DFT results

beta-carborundum, boron-boron pair (B_Si–B_Si), 3C polytype, charge -1, spin 1/2, about Cs symmetry, nucleus: C with 4 Si at 1.88 to 1.90 Å, 2.96 Å from the atom with the most spin, mean of 2 alike / DD-PBE0 on HSE06 geometries / ¹³C Fermi contact term a 13.9 MHz / ¹³C anisotropic hyperfine parameter b (A∥ = a + 2b) 4.01 MHz / Voronoi spin population of the atom 0.036 electrons
carbon (space group Fd3̄m, no. 227), nitrogen-sulfur pair (N_C–S_C), charge 0, spin 1/2, about Cs symmetry, nucleus: C with 4 C at 1.51 to 1.55 Å, 3.95 Å from the atom with the most spin / r2SCAN on HSE06 geometries (remark: this charge is never the stable one; in a test radical the isotropic part was over 25% off the all-electron value) / ¹³C Fermi contact term a 36.8 MHz / ¹³C anisotropic hyperfine parameter b (A∥ = a + 2b) 1.04 MHz